Computed values

PBEsol on rescaled r²SCAN geometries predicts that a neutral vacancy on the tungsten sublattice (VW) in WC (space group P6̄m2) (W chemical potential set to that of the pure element) (remark: not checked against measurements) has a formation energy of 6.71 eV.